formula; system; theory; remark; E_ads before reaction (negative = bound) [eV]; ΔE_rxn from the separated reactants to the separated products [eV]; energy of the adsorbed products relative to the separated reactants, before desorption [eV]; desorption energy of the gaseous product [eV]
H-covered Si(001)-2×1; "reaction SiH4(g) + H* → SiH3* + H2(g) (exchange with a surface group; the molecule's Si atom gives one of its own H atoms to the leaving group, and takes the surface's) at a surface Si atom, 2.36 nm² cell"; ωB97M-V//r2SCAN+rVV10; not checked against measurements; -0.27; -0.09; -0.14; 0.05
hydroxylated α-cristobalite SiO2(101) with 4.9 single silanols per nm²; "reaction O-Hf(OiPr)3* + H2O → O-Hf(OH)(OiPr)2* + iPrOH (co-reactant's ligand exchange; following O-H* + Hf(OiPr)4 → O-Hf(OiPr)3* + iPrOH; the grafted Hf is bonded to one O and one OH of the surface), 1.63 nm² cell"; rev-vdW-DF2//r2SCAN+rVV10; "not checked against measurements; the reference surface relaxed to a lower form"; -0.77; 0.16; -0.60; 0.76